{"compound": "WTe2", "system": "free-standing 2D crystal", "method": "revTPSS", "ionization potential (IP) [eV]": 4.83}
{"compound": "CdPb2S3", "space_group": "#44", "system": "(100) surface plane, 10.6 Å thick layer", "method": "SCAN+rVV10", "ionization potential (IP) [eV]": 4.65}